## c-silicon, substitutional N atom neighboring a substitutional Zn atom (N(Si)–Zn(Si)), charge 0, spin 1/2, about Cs symmetry, nucleus: Si with 3 Si at 2.32 to 2.36 Å and 1 Zn at 2.48 Å, with the most spin, mean of 2 alike
DFT-HSE06 results
remark: the isotropic part lacks core polarization
²⁹Si isotropic hf coupling (A_xx + A_yy + A_zz)/3: -82.0 MHz
anisotropic ²⁹Si hyperfine constant b (A∥ = a + 2b): -24.1 MHz

## 3C-silicon carbide, O substituting for C neighboring a Si-site vacancy (O(C)–V(Si)), 3C polytype, charge 0, spin 1, about C3v symmetry, nucleus: Si with 4 C at 1.83 to 1.91 Å, 1.83 Å from the atom with the most spin, mean of 3 alike
PBEsol on HSE06 geometries results
remark: the isotropic part lacks core polarization
²⁹Si isotropic hf coupling (A_xx + A_yy + A_zz)/3: 9.70 MHz
anisotropic ²⁹Si hyperfine constant b (A∥ = a + 2b): 0.01 MHz

## β-silicon nitride, As substituting for Si (As(Si)), charge -2, spin 1/2, about C1 symmetry, nucleus: Si with 4 N at 1.70 to 1.76 Å, 2.91 Å from the atom with the most spin
DFT-HSE06 results
remark: this charge is never the stable one; the isotropic part lacks core polarization
²⁹Si isotropic hf coupling (A_xx + A_yy + A_zz)/3: -18.0 MHz
anisotropic ²⁹Si hyperfine constant b (A∥ = a + 2b): -1.19 MHz

## α-quartz silica in P3₂21, Hf substituting for Si neighboring an O-site vacancy (Hf(Si)–V(O)), charge -1, spin 1/2, about C1 symmetry, nucleus: Si with 3 O at 1.68 Å and 1 Hf at 2.62 Å, 2.62 Å from the atom with the most spin
r2SCAN on HSE06 geometries results
remark: a lower, rearranged state exists; the isotropic part lacks core polarization
²⁹Si isotropic hf coupling (A_xx + A_yy + A_zz)/3: 70.4 MHz
anisotropic ²⁹Si hyperfine constant b (A∥ = a + 2b): -10.5 MHz